| Crystal | Space group | System | Theory | Result | observed |
|---|---|---|---|---|---|
| magnesium diarsenate | #15 | - | an optimally tuned hybrid (PBE-based, with a spin-orbit correction) | computed band gap indirectness (E_dir − E_g) from the optimally tuned hybrid 0.00 eV | - |
| Li8Co8C32O31Se | R3m | - | DFT (r2SCAN) | heat of formation -0.80 eV per atom | - |
| Na2Fe3O6 | #12 | - | r2SCAN+U+rVV10 | incompressibility 99 GPa | - |
| CaF2 | Fm-3m | - | TDDFT on the F centre (PBE0, in an embedded cluster) | mean F-band absorption energy E_abs from time-dependent DFT 3.17 eV; F-centre excitation energy (lowest band component, TD-DFT) 3.17 eV; energy splitting ΔE of the F center's optical absorption band in TDDFT 0.00 eV | - |
| BaNiO2 | #152 | - | r2SCAN+U | heat of formation -1.98 eV per atom | - |
| rocksalt magnesium selenide | - | carriers: both | HSE06 with spin-orbit coupling where it matters, at 300 K | conduction-band DOS effective mass from HSE06 0.62 m0; valence-band DOS effective mass m_d* from HSE06 1.48 m0 | - |
| Nb5Se8 | #12 | - | r2SCAN+rVV10 | maximum local magnetic moment 0.88 Bohr magnetons; saturation magnetic polarisation J_s 0.00 T; abs(P(E_F)) 0.00 %; energy advantage of parallel spin alignment over the best alternative arrangement -74 meV per magnetic atom | - |
| Hf3Ni4Sb4 | #121 | - | hybrid DFT (HSE06) | computed smallest valence-to-conduction band separation at the same k-point 1.29 eV | - |
| LiSrCaMg2AlN4 | C2/m | (11-1) surface | DFT (r2SCAN) | E_surf 0.87 J/m^2 | - |
| Ca2AuC8 | #166 | - | DFT (r2SCAN) | V/N 14.2 A^3/atom | - |
| Ru5Al7Si | #107 | - | DFT (r2SCAN) | computed VBM–CBM gap 0.00 eV | - |
| Ni3GaSb | #187 | C in an interstitial position (C_i) | DFT (r2SCAN) | E_b of one added C atom -2.20 eV; volume change on inserting one C atom 14.5 Å3; net spin moment change of the simulation cell after inserting one carbon atom 0.00 Bohr magnetons | - |
| LaAs | F-43m | - | r2SCANh | heat of formation -1.39 eV per atom | LaAs (NaCl structure, Fm-3m): formation enthalpy -73 kcal/mol |
| ScReC2 | #194 | (10-13) surface plane | DFT (r2SCAN) | E_surf 2.47 J/m^2 | - |
| V9Hg2B16 | #166 | (0001) surface plane | DFT (r2SCAN) | E_surf 0.57 J/m^2 | - |
| Lu4Bi2Mg5Ge5O24 | I-42d | - | DFT (r2SCAN) | V/N 11.8 A^3/atom | - |